DFT results

Q: What does transition-state theory with Eckart tunneling on ωB97M-V//ωB97X-D3(BJ) give for the bimolecular gas-phase exchange CuCl + SiH₂I₂ → CuI + SiH₂ClI (remark: not checked against measurements; overstated, as the saddle lies below the reactants)?
A: The log10 of the high-pressure-limit rate constant (cm³ molecule⁻¹ s⁻¹) at 100 °C is -10.1, the log10 of the high-pressure-limit rate constant (cm³ molecule⁻¹ s⁻¹) at 200 °C is -10.7, the log10 of the high-pressure-limit rate constant (cm³ molecule⁻¹ s⁻¹) at 300 °C is -11.2 and the log10 of the high-pressure-limit rate constant (cm³ molecule⁻¹ s⁻¹) at 400 °C is -11.5.

Task: estimate the r2SCAN-D4/SMD//B3LYP-D4 result for the aqueous cleavage of the Si-C bond of Si(OSiH3)(OH)2-CH3 (a cluster model of a low-k organosilicate) by water (3 further explicit waters, in pure water, associative path) (remark: this method missed its lab check; in ωB97M-V/SMD it lies below a neighboring minimum, so is no barrier from that side).
Answer: ΔG‡(TS1) relative to separated reactants (Si–O formation + 2 H transfers, 25 °C) 86.0 kJ/mol

Q: What does PBE0-D3(BJ) give for the gas-phase reaction MoCl4(OiPr) → MoCl4 + OiPr (remark: not checked against measurements)?
A: The bond dissociation enthalpy at 298 K is 226.2 kJ/mol and the ΔS_rxn at 298 K and 1 bar is 173 J/(mol K).

Task: estimate the r2SCAN+rVV10 result for a surface Ni atom (bonded to 4 Si, and to O of the adsorbate; level with the adsorbate-free surface's top heavy atom) beside reacted O3 (split into O (on Si) and 2 × O (on Ni and Si)) on bare NiSi(010), in the setting Pnma, whose b is the shortest axis (coverage 0.89 per nm²) (remark: the thin slab distorts; the surface is metastable, as it has a lower form; other products may be lower).
Answer: shortest Ni-Si bond distance 2.20 Å, maximum Ni–Si bond length 2.48 Å and bond length between surface Ni and adsorbate O 2.15 Å